Simulation summary

Calculations on a Zn atom (bonded to 4 O at 1.89 to 2.20 Å) in a-GaZnO (Ga:Zn = 1:5) (defect-free, melt-quenched sample 3) with HSE06 on r2SCAN geometries (remark: such values missed their lab check; a learned potential made the glass; the sign means little, as η is near 1) yield a ⁶⁷Zn quadrupole coupling constant (C_Q) of 28.7 MHz.